DFT results

K2ZnZrO4 (F-43m), at 1.5 GPa by DFT-PBEsol => volume per atom 21.5 Å³/atom
tetragonal Ba$_2$ZrSnO$_6$ (P4/mmm), (001)-plane biaxial strain: +0.5% by DFT-PBEsol => energy relative to the unstrained structure 0.624 meV/atom, average in-plane stress (tensile positive) 1.625 GPa
trigonal MgCo$_7$O$_8$ (P3m1), ε_[0001] = +0.75%, uniaxial by rigid-ion Morse (force field) (remark: not the ground state) => volume per atom 12.0 Å³/atom
monoclinic TiW$_3$O$_8$ (P2/m) by DFT-PBEsol => density 9.245 g cm⁻³, average nearest-neighbor distance 1.967 Å, a 4.878 Å, length of lattice vector b 2.749 Å, c lattice constant 9.744 Å, β (conventional cell) 91.01 degrees
cubic sodium antimonide by MACE-MPA-0 (machine-learned potential) => lowest q = 0 optical phonon frequency ν$_{opt}$ (minus sign if imaginary) 81.78 cm^-1
tetragonal Pb$_2$ZrSnO$_6$ (P4/mmm) by DFT-PBE => density 8.347 g cm⁻³, average nearest-neighbor distance 2.241 Å, a 5.857 Å, c lattice constant 4.178 Å, average nearest-neighbor distance at the 6-coordinate Sn site 2.068 Å
hexagonal NbW$_2$C$_3$ (P6$_3$/mmc) by PET-OMat-S (machine-learned potential) => volume per atom 12.6 Å³/atom
trigonal Ce$_2$YScO$_6$ (P3m1) by SevenNet-0 (machine-learned potential) (remark: without LO-TO splitting) => ω$_{max}$(Γ) 445 cm^-1
tetragonal Mn$_6$In$_2$CN (P4/mmm) by DFT-PBEsol => volume per atom 11.3 Å³/atom
trigonal MoReSSe$_3$ (P3m1), at 4 GPa by PBE+D3(BJ) => average DOS within approximately ±0.2 eV of the Fermi level 0.482 states/eV per atom
Ti3VSi4 (Pmmm), -1.5% biaxial strain in the (010) plane by MACE-MPA-0 (machine-learned potential) => energy relative to the unstrained structure 5.045 meV/atom, average in-plane stress (tensile positive) -4.085 GPa
La2YScO6 (P3m1) by DFT-PBEsol => conduction-band effective mass 1.27 mₑ